Relaxed structures from a DFT study of Ge on Y's site next to a vacancy of Y in Y2O3 (Ia-3)

They can include metastable forms and reference structures, such as a clean host or a free molecule. Learned potentials proposed many of the starting structures, and made any amorphous part.

A periodic cell (GeO96Y62, charge -2), relaxed in HSE06:
159
Lattice="0 -10.5872 -10.5872 10.5872 0 10.5872 -10.5872 -10.5872 0" pbc="T T T"
O -1.701 -11.851 -9.406
O -4.176 -14.295 -9.311
O -6.589 -16.961 -8.994
Y -0.349 -10.589 -7.965
Y -7.977 -18.504 -7.948
Y -4.964 -15.884 -7.918
Y -2.657 -13.227 -7.93
O -6.575 -14.715 -6.88
O -4.046 -11.732 -6.873
O 1.218 -9.389 -6.9
O -1.187 -12.169 -6.556
O -4.116 -17.45 -6.521
O -6.664 -19.153 -6.399
O -9.059 -17.093 -6.429
O -3.708 -14.601 -6.427
O -1.647 -9.282 -6.43
Y -5.302 -13.23 -5.624
Y -0.021 -7.923 -5.633
Y 2.707 -10.129 -5.396
Y -2.616 -16.21 -5.296
Y -7.948 -15.535 -5.275
Y -2.65 -10.917 -5.29
Y 0.025 -13.238 -4.988
Y -5.308 -18.477 -4.915
O -3.661 -19.91 -4.154
O 1.68 -11.827 -4.223
O -6.905 -17.099 -4.071
O -1.597 -14.602 -4.129
O -3.705 -9.307 -4.085
O -1.136 -17.485 -4.039
O -6.449 -14.265 -4.006
O -4.138 -12.183 -4.013
O 1.172 -8.954 -4.038
O -1.191 -6.905 -3.987
O -3.99 -17.003 -3.659
O -9.324 -14.731 -3.669
O -1.262 -11.72 -3.69
O 4.038 -9.414 -3.671
O 1.285 -14.683 -3.625
Y -2.627 -18.533 -2.66
Y -0.322 -15.875 -2.662
Y -2.62 -13.233 -2.668
Y 2.659 -13.2 -2.687
Y 0.368 -10.574 -2.694
Y 5.649 -10.588 -2.681
Y -5.635 -15.867 -2.621
Y -7.935 -13.238 -2.599
Y -4.959 -10.601 -2.624
Y -2.676 -7.933 -2.609
Y 2.65 -7.934 -2.642
Y -0.357 -5.287 -2.604
O -1.267 -20.029 -1.61
O 1.272 -17.056 -1.613
O -3.999 -14.703 -1.596
O -6.545 -11.778 -1.579
O 4.036 -11.725 -1.6
O -1.295 -9.469 -1.589
O 1.245 -6.489 -1.607
O -1.144 -14.283 -1.283
O -9.428 -12.22 -1.312
O 1.159 -12.171 -1.305
O 6.455 -8.985 -1.291
O 4.148 -6.911 -1.276
O -1.212 -3.685 -1.263
O -1.589 -17.165 -1.175
O 3.673 -14.591 -1.174
O -3.647 -11.868 -1.187
O 6.889 -11.859 -1.192
O 1.588 -9.326 -1.166
O -4.15 -9.015 -1.165
O -6.861 -14.611 -1.121
O -1.621 -6.575 -1.126
Y 5.286 -13.234 -0.354
Y 0.013 -18.55 -0.345
Y -5.24 -13.231 -0.331
Y -0.015 -7.961 -0.332
Y 2.629 -16.208 -0.01
Y -2.635 -15.564 -0.023
Y 2.653 -10.928 -0.012
Y -2.662 -10.283 -0.01
Y 7.933 -10.243 -0.002
Y 2.616 -5.645 0.013
Y -2.665 -4.948 0.03
Y -7.912 -10.892 0.097
Y 0.026 -13.233 0.306
Y 5.292 -7.943 0.335
Y -5.404 -7.944 0.39
Y 0.036 -2.616 0.371
O 1.361 -4.198 0.927
O -7.092 -9.124 1.039
O -1.591 -11.883 1.135
O 3.7 -9.334 1.146
O 6.904 -6.579 1.137
O 1.614 -14.582 1.154
O -5.898 -11.765 1.219
O -3.713 -6.63 1.195
O 1.1 -17.417 1.25
O -4.105 -14.303 1.273
O 4.133 -12.194 1.269
O -1.284 -9.014 1.277
O 9.399 -8.96 1.262
O 1.166 -7.02 1.268
O 1.129 -0.954 1.406
O -1.24 -14.747 1.552
O 1.266 -11.737 1.584
O 6.554 -9.429 1.603
O 4.026 -6.474 1.603
O -1.353 -4.137 1.642
O -4.314 -9.554 1.942
Y -2.566 -13.327 2.617
Ge -5.275 -10.928 2.618
Y -0.36 -10.6 2.642
Y 4.948 -10.589 2.648
Y 2.651 -7.953 2.642
Y 7.931 -7.934 2.645
Y 0.347 -5.261 2.603
Y 0.345 -15.871 2.655
Y 2.646 -13.228 2.65
Y -2.691 -7.945 2.726
Y 5.611 -5.297 2.66
O -3.924 -11.764 3.478
O 1.267 -9.47 3.679
O -1.288 -6.507 3.668
O 9.288 -6.42 3.694
O 4.146 -4.267 3.848
O 1.158 -14.244 4.028
O -1.147 -12.21 4.02
O 4.146 -9 4.035
O 6.447 -6.897 4.037
O 4.213 -0.746 3.967
O 3.681 -11.858 4.133
O -1.596 -9.346 4.141
O 1.633 -6.627 4.119
O 6.946 -3.99 4.145
O 0.933 -3.917 4.158
Y 0.02 -7.942 4.927
Y 5.244 -2.673 4.856
Y 2.608 -4.924 5.219
Y -2.629 -10.95 5.297
Y 2.646 -10.247 5.297
Y 7.928 -5.64 5.311
Y 0.013 -13.24 5.661
Y 5.275 -7.926 5.651
O 1.62 -11.867 6.452
O 3.672 -6.556 6.462
O 8.989 -4.033 6.463
O 6.46 -1.609 6.483
O 1.166 -8.99 6.553
O 4.145 -3.614 6.553
O -1.276 -11.746 6.886
O 4.026 -9.436 6.91
O 6.545 -6.451 6.922
Y 2.643 -7.945 7.944
Y 4.911 -5.268 7.919
Y 7.925 -2.662 7.934
Y 0.368 -10.604 7.956
O 6.541 -4.136 8.981
O 4.139 -6.882 9.318
O 1.604 -9.341 9.395

A periodic cell (GeO96Y62, charge -2), relaxed in DD-r2SCAN (26.7% exact exchange):
159
Lattice="0 -10.5661 -10.5661 10.5661 0 10.5661 -10.5661 -10.5661 0" pbc="T T T"
O -1.695 -11.831 -9.388
O -4.166 -14.27 -9.294
O -6.574 -16.93 -8.978
Y -7.96 -18.469 -7.936
Y -4.954 -15.857 -7.903
Y -2.649 -13.206 -7.914
Y -0.346 -10.571 -7.948
O -6.559 -14.69 -6.868
O -4.035 -11.713 -6.862
O 1.217 -9.372 -6.888
O -4.103 -17.419 -6.51
O -1.185 -12.148 -6.543
O -6.645 -19.116 -6.393
O -9.037 -17.063 -6.419
O -3.697 -14.576 -6.415
O -1.642 -9.267 -6.419
Y -5.289 -13.207 -5.612
Y -0.018 -7.91 -5.621
Y 2.706 -10.116 -5.392
Y -2.605 -16.18 -5.289
Y -7.929 -15.511 -5.266
Y -2.644 -10.897 -5.28
Y 0.027 -13.213 -4.981
Y -5.292 -18.443 -4.91
O 1.681 -11.805 -4.219
O -3.65 -19.874 -4.149
O -6.887 -17.069 -4.065
O -1.59 -14.577 -4.122
O -3.695 -9.293 -4.078
O -1.128 -17.454 -4.034
O -6.433 -14.241 -3.999
O -4.127 -12.163 -4.007
O 1.173 -8.941 -4.034
O -1.187 -6.895 -3.98
O -3.977 -16.973 -3.654
O -9.302 -14.706 -3.663
O -1.257 -11.701 -3.685
O 4.033 -9.402 -3.669
O 1.287 -14.657 -3.62
Y -2.617 -18.501 -2.658
Y -0.316 -15.847 -2.66
Y -2.612 -13.21 -2.664
Y 2.658 -13.176 -2.684
Y 0.367 -10.555 -2.691
Y 5.639 -10.571 -2.679
Y -5.616 -15.84 -2.619
Y -7.918 -13.218 -2.594
Y -4.948 -10.584 -2.62
Y -2.669 -7.922 -2.604
Y 2.648 -7.924 -2.641
Y -0.351 -5.281 -2.599
O -1.26 -19.994 -1.609
O 1.273 -17.026 -1.613
O -3.988 -14.678 -1.595
O -6.529 -11.761 -1.576
O 4.032 -11.705 -1.6
O -1.292 -9.456 -1.585
O 1.246 -6.483 -1.607
O -1.138 -14.259 -1.283
O -9.405 -12.199 -1.308
O 1.16 -12.151 -1.305
O 6.446 -8.971 -1.292
O 4.143 -6.903 -1.277
O -1.208 -3.679 -1.262
O -1.582 -17.135 -1.176
O 3.668 -14.564 -1.175
O -3.638 -11.849 -1.186
O 6.878 -11.839 -1.193
O 1.588 -9.312 -1.166
O -4.141 -9.001 -1.164
O -6.843 -14.589 -1.121
O -1.615 -6.566 -1.125
Y 5.279 -13.212 -0.353
Y 0.018 -18.519 -0.345
Y -5.227 -13.209 -0.33
Y -0.014 -7.952 -0.331
Y 2.627 -16.177 -0.014
Y -2.625 -15.539 -0.026
Y 2.651 -10.908 -0.015
Y -2.661 -10.269 -0.005
Y 7.921 -10.229 -0.005
Y 2.616 -5.64 0.009
Y -2.657 -4.944 0.028
Y -7.89 -10.878 0.098
Y 0.029 -13.21 0.301
Y 5.286 -7.932 0.33
Y -5.389 -7.933 0.388
Y 0.036 -2.615 0.369
O 1.362 -4.195 0.919
O -7.072 -9.114 1.039
O 1.614 -14.557 1.15
O -1.586 -11.863 1.132
O 3.696 -9.32 1.141
O 6.893 -6.569 1.133
O 1.101 -17.386 1.245
O -5.868 -11.735 1.215
O -3.703 -6.621 1.19
O -4.093 -14.278 1.268
O 4.127 -12.174 1.264
O -1.278 -9 1.273
O 9.383 -8.946 1.258
O 1.168 -7.011 1.264
O 1.131 -0.958 1.407
O -1.234 -14.721 1.546
O 1.266 -11.718 1.578
O 6.544 -9.414 1.597
O 4.023 -6.468 1.597
O -1.347 -4.133 1.636
O -4.302 -9.54 1.938
Y 0.346 -15.842 2.647
Y -2.557 -13.303 2.61
Y 2.644 -13.205 2.642
Ge -5.255 -10.905 2.608
Y -0.354 -10.583 2.634
Y 4.943 -10.573 2.64
Y 2.651 -7.943 2.635
Y 7.918 -7.921 2.638
Y 0.35 -5.258 2.594
Y -2.682 -7.934 2.717
Y 5.601 -5.29 2.651
O -3.915 -11.738 3.462
O 1.269 -9.456 3.67
O -1.28 -6.498 3.657
O 9.272 -6.409 3.684
O 4.137 -4.258 3.832
O 4.215 -0.734 3.944
O 1.159 -14.219 4.018
O -1.142 -12.191 4.009
O 4.142 -8.987 4.025
O 6.437 -6.887 4.027
O 3.677 -11.838 4.122
O -1.59 -9.331 4.129
O 1.634 -6.618 4.108
O 6.932 -3.983 4.135
O 0.931 -3.913 4.147
Y 5.232 -2.664 4.84
Y 0.024 -7.931 4.916
Y 2.605 -4.917 5.206
Y -2.622 -10.931 5.28
Y 2.644 -10.233 5.285
Y 7.913 -5.63 5.299
Y 0.016 -13.218 5.647
Y 5.268 -7.914 5.636
O 1.621 -11.849 6.438
O 3.666 -6.546 6.446
O 8.974 -4.029 6.447
O 1.167 -8.977 6.538
O 4.14 -3.609 6.534
O 6.447 -1.61 6.464
O -1.271 -11.727 6.87
O 4.021 -9.421 6.894
O 6.534 -6.442 6.906
Y 0.369 -10.588 7.939
Y 2.642 -7.935 7.927
Y 4.905 -5.261 7.9
Y 7.912 -2.66 7.915
O 6.531 -4.132 8.96
O 4.134 -6.872 9.297
O 1.607 -9.328 9.377

A periodic cell (GeO96Y62, charge -2), relaxed in r2SCAN:
159
Lattice="0 -10.6089 -10.6089 10.6089 0 10.6089 -10.6089 -10.6089 0" pbc="T T T"
O -1.7 -11.881 -9.428
O -4.183 -14.327 -9.33
O -6.602 -16.997 -9.014
Y -7.989 -18.547 -7.967
Y -0.345 -10.615 -7.981
Y -4.974 -15.92 -7.936
Y -2.659 -13.258 -7.947
O -6.587 -14.751 -6.897
O -4.049 -11.758 -6.89
O 1.226 -9.412 -6.916
O -1.185 -12.197 -6.572
O -4.123 -17.489 -6.539
O -6.658 -19.21 -6.429
O -9.07 -17.136 -6.443
O -3.711 -14.633 -6.439
O -1.648 -9.303 -6.443
Y -5.31 -13.261 -5.635
Y -0.018 -7.943 -5.643
Y 2.716 -10.162 -5.411
Y -2.617 -16.244 -5.309
Y -7.961 -15.574 -5.288
Y -2.654 -10.94 -5.302
Y 0.028 -13.267 -5.003
Y -5.313 -18.521 -4.931
O -3.665 -19.952 -4.167
O 1.688 -11.856 -4.237
O -6.915 -17.143 -4.088
O -1.595 -14.634 -4.142
O -3.71 -9.328 -4.098
O -1.132 -17.525 -4.047
O -6.457 -14.299 -4.014
O -4.145 -12.213 -4.022
O 1.176 -8.977 -4.048
O -1.189 -6.923 -3.995
O -3.992 -17.04 -3.669
O -9.338 -14.768 -3.679
O -1.264 -11.746 -3.7
O 4.047 -9.442 -3.684
O 1.293 -14.719 -3.635
Y -2.628 -18.576 -2.667
Y -0.317 -15.911 -2.67
Y -2.622 -13.263 -2.675
Y 2.668 -13.23 -2.695
Y 0.367 -10.598 -2.7
Y 5.661 -10.614 -2.689
Y 2.658 -7.956 -2.651
Y -5.639 -15.905 -2.63
Y -7.949 -13.272 -2.606
Y -4.969 -10.627 -2.631
Y -2.679 -7.955 -2.615
Y -0.352 -5.302 -2.611
O -1.267 -20.077 -1.615
O 1.279 -17.093 -1.619
O -4.003 -14.739 -1.602
O -6.557 -11.807 -1.586
O 4.046 -11.75 -1.606
O -1.299 -9.497 -1.592
O 1.253 -6.506 -1.612
O -1.141 -14.316 -1.289
O -9.446 -12.249 -1.315
O 1.162 -12.2 -1.312
O 6.47 -9.007 -1.299
O 4.162 -6.931 -1.285
O -1.209 -3.695 -1.269
O -1.588 -17.206 -1.177
O 3.683 -14.622 -1.177
O -3.653 -11.899 -1.189
O 6.907 -11.889 -1.194
O 1.595 -9.348 -1.169
O -4.16 -9.036 -1.174
O -6.872 -14.647 -1.125
O -1.621 -6.594 -1.128
Y 5.301 -13.265 -0.354
Y 0.018 -18.594 -0.345
Y -5.249 -13.264 -0.332
Y -0.014 -7.984 -0.331
Y 2.637 -16.241 -0.013
Y -2.637 -15.602 -0.026
Y 2.662 -10.952 -0.015
Y -2.674 -10.309 -0.004
Y 7.953 -10.271 -0.004
Y 2.626 -5.66 0.01
Y -2.668 -4.965 0.027
Y -7.921 -10.922 0.097
Y 0.028 -13.262 0.302
Y 5.307 -7.964 0.331
Y -5.41 -7.963 0.386
Y 0.038 -2.625 0.369
O 1.373 -4.206 0.93
O -7.099 -9.15 1.041
O -1.594 -11.912 1.135
O 3.711 -9.356 1.144
O 6.921 -6.597 1.136
O 1.62 -14.614 1.152
O -5.902 -11.786 1.216
O -3.716 -6.648 1.191
O 1.105 -17.458 1.252
O -4.113 -14.335 1.276
O 4.146 -12.224 1.271
O -1.281 -9.034 1.28
O 9.425 -8.983 1.265
O 1.17 -7.038 1.271
O 1.142 -0.966 1.416
O -1.242 -14.782 1.554
O 1.273 -11.762 1.586
O 6.573 -9.454 1.604
O 4.037 -6.49 1.604
O -1.353 -4.152 1.643
O -4.311 -9.574 1.934
Y -2.569 -13.356 2.621
Ge -5.285 -10.944 2.62
Y -0.356 -10.625 2.645
Y 2.661 -7.974 2.646
Y 7.951 -7.954 2.649
Y 0.351 -5.278 2.606
Y 0.347 -15.907 2.658
Y 2.655 -13.258 2.653
Y 4.964 -10.616 2.651
Y -2.692 -7.964 2.728
Y 5.622 -5.311 2.662
O -3.93 -11.78 3.483
O 1.276 -9.495 3.685
O -1.286 -6.521 3.673
O 9.309 -6.434 3.699
O 4.149 -4.274 3.845
O 1.161 -14.277 4.033
O -1.146 -12.24 4.024
O 4.161 -9.022 4.039
O 6.461 -6.914 4.041
O 4.213 -0.76 3.964
O 3.692 -11.888 4.141
O -1.596 -9.366 4.149
O 1.64 -6.646 4.128
O 6.96 -3.997 4.155
O 0.941 -3.923 4.158
Y 0.024 -7.963 4.938
Y 5.253 -2.676 4.861
Y 2.616 -4.939 5.228
Y -2.634 -10.974 5.304
Y 2.655 -10.275 5.307
Y 7.946 -5.652 5.321
Y 0.016 -13.272 5.668
Y 5.289 -7.946 5.658
O 1.627 -11.899 6.462
O 3.682 -6.574 6.47
O 9.01 -4.043 6.471
O 6.471 -1.617 6.495
O 1.169 -9.013 6.567
O 4.159 -3.626 6.564
O -1.277 -11.772 6.899
O 4.035 -9.461 6.922
O 6.563 -6.466 6.934
Y 4.926 -5.282 7.932
Y 7.944 -2.671 7.947
Y 0.37 -10.63 7.971
Y 2.653 -7.967 7.959
O 6.56 -4.151 8.997
O 4.152 -6.899 9.333
O 1.614 -9.365 9.418
